Simulation summary

We ran r2SCAN on CoFeB2 [#26] and found that its formation energy E_f of the most favorable swap defect between two different elements is -0.05 eV.
When ZrMn6Ge6 [P6/mmm] is calculated with r2SCAN, the formation energy E_f of the most favorable swap defect between two different elements is 2.48 eV.
We ran r2SCAN on In2AgAsTe2 [#119] and found that its formation energy E_f of the most favorable swap defect between two different elements is 0.64 eV.
We ran r2SCAN on BiNb5 [#12] (elements: metals) and found that its formation energy E_f of the most favorable swap defect between two different elements is -0.39 eV.
When In2Ag2SeS3 [#5] is calculated with r²SCAN+rVV10, the formation energy E_f of the most favorable swap defect between two different elements is 1.13 eV.
We ran r2SCAN on NiPd4 [I4/mmm] and found that its formation energy E_f of the most favorable swap defect between two different elements is 0.26 eV.
When ZrTaN3 [Pnma] is calculated with HSE06, the formation energy E_f of the most favorable swap defect between two different elements is 0.72 eV.
When Ga3Co8Fe4Si [#166] is calculated with r2SCAN, the formation energy E_f of the most favorable swap defect between two different elements is -0.13 eV.
We ran r2SCAN on PdCoGe2 [#26] and found that its formation energy E_f of the most favorable swap defect between two different elements is 0.48 eV.
We ran r2SCAN on BiSb3Se6 [#11] and found that its formation energy E_f of the most favorable swap defect between two different elements is -0.08 eV.
We ran r2SCAN on SnMgAg2Te4 [#82] (elements: metals) and found that its formation energy E_f of the most favorable swap defect between two different elements is 0.19 eV.
When PdZr3C [#63] is calculated with r2SCAN, the formation energy E_f of the most favorable swap defect between two different elements is 3.27 eV.
When TaSi [#63] is calculated with r2SCAN, the formation energy E_f of the most favorable swap defect between two different elements is 3.45 eV.
When AgGaTe2 [I-42d] (elements: metals) is calculated with r2SCAN, the formation energy E_f of the most favorable swap defect between two different elements is 1.12 eV.
When kagome Fe3Sn2 [R-3m] is calculated with r2SCAN, the formation energy E_f of the most favorable swap defect between two different elements is 2.15 eV.
We ran r2SCAN on C14 Laves phase Fe2Ta and found that its formation energy E_f of the most favorable swap defect between two different elements is 0.87 eV.
When ZrNiAl-type SnPtLa is calculated with r2SCAN, the formation energy E_f of the most favorable swap defect between two different elements is 1.66 eV.
When BaBi2S4 [P-6] is calculated with r²SCAN+rVV10, the formation energy E_f of the most favorable swap defect between two different elements is 0.81 eV.
We ran r2SCAN on SnMgAsP [#24] and found that its formation energy E_f of the most favorable swap defect between two different elements is 0.85 eV.
We ran r2SCAN on AlCo5Mn6 [#65] and found that its formation energy E_f of the most favorable swap defect between two different elements is -0.73 eV.
We ran r2SCAN on Cu2HgSiSe3S [Cm] and found that its formation energy E_f of the most favorable swap defect between two different elements is 0.35 eV.
We ran r2SCAN on Fe8Co2Ga [C2/m] and found that its formation energy E_f of the most favorable swap defect between two different elements is -0.35 eV.
We ran HSE06 on MoBi2O6 [#41] and found that its formation energy E_f of the most favorable swap defect between two different elements is 1.90 eV.
When V5AlC2 [Immm] is calculated with r2SCAN, the formation energy E_f of the most favorable swap defect between two different elements is 1.73 eV.
When AlFe3Lu2 [#166] is calculated with r2SCAN, the formation energy E_f of the most favorable swap defect between two different elements is 0.20 eV.
When Pd3Mn2 [#139] is calculated with r2SCAN, the formation energy E_f of the most favorable swap defect between two different elements is 0.57 eV.
We ran r2SCAN on GaCoFeV [#216] and found that its formation energy E_f of the most favorable swap defect between two different elements is -0.04 eV.
We ran r2SCAN on Ir13Mn4Nd2 [#160] and found that its formation energy E_f of the most favorable swap defect between two different elements is -0.06 eV.
When GaCuSeS [#24] is calculated with r2SCAN, the formation energy E_f of the most favorable swap defect between two different elements is 1.08 eV.
When V3Zn3N [Fd-3m] is calculated with r2SCAN, the formation energy E_f of the most favorable swap defect between two different elements is 2.69 eV.
When AlAg2BS4 [#82] is calculated with r2SCAN, the formation energy E_f of the most favorable swap defect between two different elements is 0.41 eV.
When Al5Fe2Ti [#139] is calculated with r2SCAN, the formation energy E_f of the most favorable swap defect between two different elements is 0.56 eV.